Calculated properties

Calculations on the gas-phase dissociative ionization e⁻ + AcOnBu → CH3CH2CH2CH2O + CH3CO⁺ + 2 e⁻ (parent molecule: butyl acetate) with B2GP-PLYP-D3(BJ)//ωB97X-D3(BJ) (remark: this method's mean absolute error is over its lab check's limit) yield a thermochemical threshold at 0 K of 11.10 eV.